[DFT-LDA] trigonal TiMoCN [No. 156], C-site F (F(C)) (site 2 of 2), 1 out of 8 (remark: doubtful: it includes the strain energy of another functional's geometry): substitution energy = -2.59 eV
[PBE+D3(BJ)] cubic Li2CdPb [No. 225], Cd-site Mg (Mg(Cd)), 1 out of 8 (remark: doubtful: it includes the strain energy of another functional's geometry): substitution energy = -0.04 eV
[r²SCAN] cubic ordered Zn0.25Cd0.75O [No. 215], Zn-site In (In(Zn)), 1 out of 4 (remark: doubtful): substitution energy = -0.47 eV
[GGA-PBEsol] trigonal MgHg2STe2 [No. 156], Mg-site vanadium, 1 out of 4: substitution energy = 2.04 eV
[DFT-LDA] rutile CrO2 [No. 136], Cr-site Sc (Sc(Cr)), 1 out of 8 (remark: doubtful: it includes the strain energy of another functional's geometry): substitution energy = -2.68 eV
[GGA-PBEsol] PtS [P42/mmc], N substituting for S, under -1% of biaxial strain in the (001) plane, 1 in 16: substitution energy = 2.84 eV
[GGA-PBE] cubic K2TaBiO6 [No. 225], O-site F (F(O)), 1 out of 18 (remark: doubtful): substitution energy = -2.01 eV
[GGA-PBEsol] ZrO2 [P42/nmc], Cu substituting for Zr, 1 in 8: substitution energy = 11.49 eV
[PBE+D3(BJ)] rhombohedral Al2NP [No. 160], Al-site Ge (Ge(Al)) (4-fold site), 1 out of 14: substitution energy = 1.49 eV
[GGA-PBEsol] trigonal Te, substitutional As atom (As(Te)), 1 out of 27 (remark: doubtful): substitution energy = 0.10 eV
[MACE-MPA-0 (machine-learned potential)] In5AlN6 [P3m1], Se substituting for N (site 1 of 6), 1 in 18: substitution energy = 0.41 eV
[DFT-LDA] defect chalcopyrite HgGa2S4, Hg-site Zn (Zn(Hg)), 1 out of 5 (remark: doubtful: it includes the strain energy of another functional's geometry): substitution energy = -1.29 eV
[r²SCAN] trigonal Zn6S2Se3Te [No. 156], Se-site As (As(Se)) (site 1 of 3), 1 out of 9: substitution energy = 1.98 eV
[PBE+D3(BJ)] trigonal ordered MoS0.5SeTe0.5 [No. 156], Te-site Sb (Sb(Te)) (site 2 of 2), 1 out of 6: substitution energy = 0.83 eV
[MACE-MPA-0 (machine-learned potential)] cubic Ca3CTe [No. 221], Te-site Bi (Bi(Te)), 1 out of 7: substitution energy = 0.32 eV
[r²SCAN] monoclinic ordered CuInS1.5Se0.5 [No. 5], S-site Cl (Cl(S)) (site 1 of 2), 1 out of 12 (remark: doubtful: it includes the strain energy of another functional's geometry): substitution energy = 0.95 eV
[GGA-PBE] HfZrNbN3 [C2], O substituting for N (site 1 of 3), 1 in 15: substitution energy = -1.59 eV
[PET-OMat-S (machine-learned potential)] orthorhombic BN [No. 36], N-site C (C(N)), (11-20)-oriented, in-plane biaxial strain of +1%, 1 of 16 sites doped: substitution energy = 4.09 eV
[DFT-LDA] trigonal Ag3In3Sn2 [No. 156], In-site Pb (Pb(In)) (next to 9 In and 3 Sn), 1 out of 12 (remark: doubtful): substitution energy = 0.03 eV
[PET-OMat-S (machine-learned potential)] trigonal ordered Hg0.5Zn0.5S [No. 156], S-site As (As(S)) (site 1 of 6), 1 out of 18: substitution energy = 1.47 eV
[MACE-MPA-0 (machine-learned potential)] rhombohedral ordered CaHf0.5Zr0.5S3 [No. 146], S-site As (As(S)) (site 2 of 2), 1 out of 18: substitution energy = 2.15 eV
[PET-OMat-S (machine-learned potential)] cubic ZrHg3 [No. 221], Zr-site Zn (Zn(Zr)), 1 out of 8: substitution energy = 1.16 eV
[GGA-PBE] orthorhombic TiTaAl4 [No. 38], Al-site Fe (Fe(Al)) (site 3 of 4), 1 out of 24: substitution energy = 0.04 eV
[GGA-PBEsol] trigonal Ti3Ta3Al2C4 [No. 164], Ta-site Nb (Nb(Ta)) (6-fold site), 1 out of 12: substitution energy = 0.14 eV